With r2SCAN+rVV10, we obtain for Ba2CuInO3Te (space group P4/nmm) a net moment of 0.0 μB per atom.

Calculations on Cs2ZnBe2Te4 (space group Ibam) with r2SCAN+rVV10 yield a net moment of 0.0 μB per atom.

With r2SCAN, we obtain for MoBeSi (space group Pnma) a net moment of 0.0 μB per atom.

With r2SCAN+rVV10, we obtain for CuAsSe (space group Pbcn) a net moment of 0.0 μB per atom.

Calculations on Ba2SmGaS5 (barium samarium gallium sulfide) (space group Ima2) with r2SCAN (remark: 4f moments left out) yield a net moment of 0.0 μB per atom.

With r2SCAN, we obtain for the Ba-Ni-Ga compound BaNi5Ga3 (space group Cmmm) a net moment of 0.0 μB per atom.

With r2SCAN+rVV10, we obtain for K2Pt2In (space group C2/c) a net moment of 0.0 μB per atom.

Calculations on the Ru-Pt compound RuPt4 (space group R-3m) with r2SCAN yield a net moment of 0.0 μB per atom.

Calculations on ordered WTe0.5SeS0.5 (space group P3m1) with r2SCAN+rVV10 yield a net moment of 0.0 μB per atom.

Calculations on LiV2Mo2O8(AsO4) (space group P21/c) with r2SCAN+rVV10 yield a net moment of 0.0 μB per atom.

With r2SCAN, we obtain for AuSc23Se24S24 (space group P1) a net moment of 0.0 μB per atom.

Calculations on NaScZr2S6 (space group P-31m) with r2SCAN+rVV10 yield a net moment of 0.0 μB per atom.